Mn3OF5 in P-1 was studied in r2SCAN+U, where its electron band mass equals 4.70 m_0. Li2CaHfCl8 in P-1 was studied in r2SCAN+rVV10, where its electron band mass equals 2.10 m_0. AlAg2AsS4 in No. 1 was studied in r2SCAN, where its electron band mass equals 1.10 m_0. Within HSE06 + SOC, Cu2GeSeS2 in No. 44 is found to have an electron band mass of 0.20 m_0. Sm2O2(CN2) in P-3m1 was studied in r2SCAN, where its electron band mass equals 0.86 m_0. C8H18Cl6N10P6 in No. 2 was studied in r2SCAN+rVV10, where its electron band mass equals 2.80 m_0. ZnCdO2 in No. 31 was studied in r2SCAN, where its electron band mass equals 0.11 m_0. Be2LiNa3F8 in No. 14 was studied in r2SCAN, where its electron band mass equals 0.63 m_0. MnGeS4 in No. 12 was studied in r2SCAN+rVV10, where its electron band mass equals 0.78 m_0. Within r2SCAN, TiHfRbN3 in No. 63 is found to have an electron band mass of 0.35 m_0. TaLi2O3 in No. 70 was studied in r2SCAN, where its electron band mass equals 2.30 m_0. Within r2SCAN+U, CrAlF5 in No. 71 is found to have an electron band mass of 2.30 m_0. C17H18N2S2 in No. 2 was studied in r2SCAN+rVV10, where its electron band mass equals 4.60 m_0. Cs2KTaPo4 in I-42m was studied in r2SCAN+rVV10, where its electron band mass equals 0.87 m_0. Mn5NaCl12 in No. 12 was studied in r2SCAN+U+rVV10, where its electron band mass equals 5.50 m_0. Within r2SCAN+U, NiIn2GeO6 in R3 is found to have an electron band mass of 0.25 m_0.